Computed values

hydroxylated m-HfO₂(1̄11) with terminal and bridging OH coverages of 2.3 and 2.3 nm⁻², F atom (in CHF; bonded to C) of reacted CF2 (split into CHF (with H from the slab, on O) and F (on Hf)), 0.76 nm⁻² coverage by r²SCAN ΔSCF on r²SCAN+rVV10 geometries (remark: not checked against measurements; other products may be lower) → F 1s XPS shift due to initial-state effects, relative to C-bound F in CF₂ vapor -0.08 eV
a-SiO₂ (4.1 OH/nm²), reaction O-H* + Ru(cymene)(chd) → O-Ru(chd)(cymene·H)* (Ru(cymene)(chd) = (1,3-cyclohexadiene)(p-cymene)ruthenium) at a full inhibitor layer of acetic acid (bound by AcOH + OH* → C2H3O2* + H2O; 3.4 per nm²), 1.45 nm² periodic slab, gas held at 10 Pa by transition-state theory on r²SCAN+rVV10 (remark: not checked against measurements; an unconfirmed saddle; one patch of a glass that a learned potential made; the product can fall back, so it assumes a further step that takes 1 s; the slab has a lower form; with estimated vibrations) → log10 of the net turnover frequency in s⁻¹ at 150 °C, neglecting competing reactions -31.1, log10 of the net turnover frequency in s⁻¹ at 250 °C, neglecting competing reactions -28.3, log10 of the net turnover frequency in s⁻¹ at 350 °C, neglecting competing reactions -26.3
pristine am-InGaZnO₄ surface, Cl atom (bonded to Ta, and to Zn of the surface) of intact adsorbed TaCl5, 0.86 nm⁻² coverage by r²SCAN ΔSCF on r²SCAN+rVV10 geometries (remark: not checked against measurements; one small patch, and a learned potential made the glass; partly dissociated, with a bond stretched by over 18%; a bond of the surface opens) → Cl 2p3/2 BE relative to that of Cl bound to Ta in TaCl₅ vapor (2.27 Å from the adjacent heavy atom) -1.22 eV, initial-state part of the Cl 2p3/2 shift (relative to Cl bonded to Ta in gaseous TaCl5, 2.27 Å from its heavy neighbour) -0.17 eV, final-state (screening) part of the Cl 2p3/2 shift (relative to Cl bonded to Ta in gaseous TaCl5, 2.27 Å from its heavy neighbour) -1.05 eV
isolated Cu(ads) on biaxially strained Ru(0001) (ε = −1.5%, compressive) by RPBE (remark: the same calculation in r2SCAN+rVV10 missed its lab check on metal adatoms) → adsorption energy relative to the free atom (negative = bound) -2.767 eV